At the r2SCAN+rVV10 level, Cr(110)/polar orthorhombic hafnia-type HfO2(210) shows a spacing of 1.72 Å.